{"compound": "Al₅Cu", "space_group": "Pmmn", "system": "under 4.5 GPa", "method": "DFT-r2SCAN", "average DOS within approximately ±0.4 eV of the Fermi level [states/eV per atom]": 0.362}
{"compound": "Sn₂CuAu", "space_group": "P3m1", "system": "under biaxial strain of -3.6% in the (0001) plane", "method": "DFT-r2SCAN", "average DOS within approximately ±0.4 eV of the Fermi level [states/eV per atom]": 0.322, "⟨σ_∥⟩ (tension positive) [GPa]": -6.288}
{"compound": "Mo₂TiWTe₈", "space_group": "Pmm2", "method": "r²SCAN+rVV10", "average DOS within approximately ±0.4 eV of the Fermi level [states/eV per atom]": 0.386}
{"compound": "WReTiNbS₈", "space_group": "Pmm2", "method": "GFN1-xTB (tight binding)", "remark": "doubtful: it relaxed to a cell whose proportions differ from the given one's by over 8%", "average DOS within approximately ±0.4 eV of the Fermi level [states/eV per atom]": 0.582}
{"compound": "TiRu2NbO8", "space_group": "Cmmm", "method": "DFT-r2SCAN", "average DOS within approximately ±0.4 eV of the Fermi level [states/eV per atom]": 0.356, "spin polarisation of the electronic states near the Fermi level [%]": -68.82, "largest single-site spin moment (m_max) [μB]": 0.893}
{"compound": "Zr₂S₃Te", "space_group": "Pmn2₁", "system": "under biaxial strain of -2% in the (010) plane", "method": "SCAN", "remark": "doubtful", "average DOS within approximately ±0.4 eV of the Fermi level [states/eV per atom]": 0.310}
{"compound": "ZnTh₂N₃", "space_group": "Immm", "method": "TPSS", "average DOS within approximately ±0.4 eV of the Fermi level [states/eV per atom]": 0.221}
{"compound": "Co₅O₈", "space_group": "F4̄3m", "method": "DFT (LDA)", "remark": "doubtful", "average DOS within approximately ±0.4 eV of the Fermi level [states/eV per atom]": 0.706, "spin polarisation of the electronic states near the Fermi level [%]": -52.09}
{"compound": "NbO₂ (niobium dioxide)", "space_group": "C2/m", "method": "DFT-PBEsol", "average DOS within approximately ±0.4 eV of the Fermi level [states/eV per atom]": 0.316}
{"compound": "AgNi₂Pt₆Fe₃", "space_group": "C2/m", "system": "under biaxial strain of +2.4% in the (010) plane", "method": "DFT-PBE", "average DOS within approximately ±0.4 eV of the Fermi level [states/eV per atom]": 0.939, "spin polarisation of the electronic states near the Fermi level [%]": -51.97, "largest single-site spin moment (m_max) [μB]": 3.238, "elastic strain energy [meV per atom]": 17.07, "⟨σ_∥⟩ (tension positive) [GPa]": 7.849}
{"compound": "VCaS₃", "space_group": "P4mm", "system": "alternating spin-up and spin-down (110) planes", "method": "DFT-PBE", "average DOS within approximately ±0.4 eV of the Fermi level [states/eV per atom]": 0.688, "largest single-site spin moment (m_max) [μB]": 0.829, "energy relative to the ferromagnetically initialized configuration [meV per V atom]": 75.65}
{"compound": "MoTiGe₄", "space_group": "P2/c", "method": "r²SCAN+rVV10", "average DOS within approximately ±0.4 eV of the Fermi level [states/eV per atom]": 0.440}
{"compound": "TaW3Mo2N6", "space_group": "P3m1", "system": "+1.6% biaxial strain in the (0001) plane", "method": "SCAN", "average DOS within approximately ±0.4 eV of the Fermi level [states/eV per atom]": 0.500}
{"compound": "Ni₆FeMn", "space_group": "Cmmm", "system": "under biaxial strain of +3% in the (001) plane", "method": "r²SCAN+rVV10", "average DOS within approximately ±0.4 eV of the Fermi level [states/eV per atom]": 0.512, "spin polarisation of the electronic states near the Fermi level [%]": -41.09, "largest single-site spin moment (m_max) [μB]": 3.541}
{"compound": "NbTi₇C₄", "space_group": "R3m", "system": "under biaxial strain of -2.4% in the (101̄0) plane", "method": "DFT-PBE", "average DOS within approximately ±0.4 eV of the Fermi level [states/eV per atom]": 0.573, "elastic strain energy [meV per atom]": 13.25, "⟨σ_∥⟩ (tension positive) [GPa]": -6.604}
{"compound": "Al₂Nb₃Hf₃C₄", "space_group": "P3m1", "system": "under 2 GPa", "method": "DFT-PBEsol", "average DOS within approximately ±0.4 eV of the Fermi level [states/eV per atom]": 0.320}
{"compound": "CaLi₂Si", "space_group": "P4/mmm", "system": "ordered P4/mmm structure with 33% unlike-atom pairs", "method": "DFT-PBEsol", "remark": "doubtful", "average DOS within approximately ±0.4 eV of the Fermi level [states/eV per atom]": 0.539}
{"compound": "AlMo₂Zr₃N₆", "space_group": "P3m1", "system": "uniaxially strained by +3% along [0001], zero transverse strain", "method": "DFT-PBE", "average DOS within approximately ±0.4 eV of the Fermi level [states/eV per atom]": 0.352}
{"compound": "W₄Na₃O₁₂", "space_group": "Im3̄m", "method": "DFT-PBE", "average DOS within approximately ±0.4 eV of the Fermi level [states/eV per atom]": 0.173}
{"compound": "Zr₃Hf₂S₁₀", "space_group": "I4/mmm", "method": "DFT-PBE", "average DOS within approximately ±0.4 eV of the Fermi level [states/eV per atom]": 0.210}
{"compound": "Co₉NbTa₂", "space_group": "P3̄m1", "system": "uniaxial [112̄0] strain of +3%", "method": "TPSS", "average DOS within approximately ±0.4 eV of the Fermi level [states/eV per atom]": 0.982}
{"compound": "Al₃In₃N₂As₄", "space_group": "P3m1", "system": "under 1 GPa", "method": "DFT-PBEsol", "average DOS within approximately ±0.4 eV of the Fermi level [states/eV per atom]": 0.117}
{"compound": "InB₂N₂Sb", "space_group": "Cm", "method": "DFT-PBEsol", "average DOS within approximately ±0.4 eV of the Fermi level [states/eV per atom]": 0.133}
{"compound": "VNb₂HfO₈", "space_group": "Cmmm", "system": "uniaxial [001] strain of -0.8%", "method": "DFT-r2SCAN", "remark": "doubtful: the average over energy may be far from the value at the Fermi level itself, and can even change the other way", "average DOS within approximately ±0.4 eV of the Fermi level [states/eV per atom]": 0.195}
{"compound": "Mo₂WTaN₄", "space_group": "P3m1", "system": "uniaxial [0001] strain of +1%", "method": "DFT-PBEsol", "average DOS within approximately ±0.4 eV of the Fermi level [states/eV per atom]": 0.416, "elastic strain energy [meV per atom]": 2.246, "stress along the uniaxial loading direction (positive for tension) [GPa]": 7.284}
{"compound": "Ti₂GeSi₃", "space_group": "P2/c", "system": "+3% biaxial strain parallel to (001), zero out-of-plane strain", "method": "DFT-r2SCAN", "average DOS within approximately ±0.4 eV of the Fermi level [states/eV per atom]": 0.351, "elastic strain energy [meV per atom]": 23.47, "⟨σ_∥⟩ (tension positive) [GPa]": 8.096}
{"compound": "CoWGe", "space_group": "P6̄2m", "system": "without spin polarization", "method": "LDA (VWN)", "average DOS within approximately ±0.4 eV of the Fermi level [states/eV per atom]": 1.143}
{"compound": "parkerite-type Bi₂Pd₃Se₂", "system": "under biaxial strain of +1% in the (100) plane", "method": "DFT (LDA)", "average DOS within approximately ±0.4 eV of the Fermi level [states/eV per atom]": 0.346, "elastic strain energy [meV per atom]": 0.914, "⟨σ_∥⟩ (tension positive) [GPa]": 0.761}
{"compound": "In₂Ag₂SeTe₃", "space_group": "Pm", "system": "ordered Pm structure with 50% unlike-atom pairs", "method": "DFT-PBEsol", "average DOS within approximately ±0.4 eV of the Fermi level [states/eV per atom]": 0.199, "relative energy E_rel (reference: C2 ordering) [meV per atom]": 52.17}
{"compound": "Sn₂VMoSe₈", "space_group": "P2/m", "method": "rev-vdW-DF2", "average DOS within approximately ±0.4 eV of the Fermi level [states/eV per atom]": 0.582}
{"compound": "CrCuBa₂F₈", "space_group": "Fmmm", "method": "DFT-PBEsol", "remark": "doubtful", "average DOS within approximately ±0.4 eV of the Fermi level [states/eV per atom]": 0.405, "spin polarisation of the electronic states near the Fermi level [%]": 50.97}
{"compound": "Ni₉PtFeMn", "space_group": "P4mm", "system": "+4.5% shear deformation between [001] and [110]", "method": "DFT-PBEsol", "average DOS within approximately ±0.4 eV of the Fermi level [states/eV per atom]": 1.143, "spin polarisation of the electronic states near the Fermi level [%]": -33.84, "largest single-site spin moment (m_max) [μB]": 3.196, "elastic strain energy [meV per atom]": 10.00, "tangential stress [GPa]": 6.389}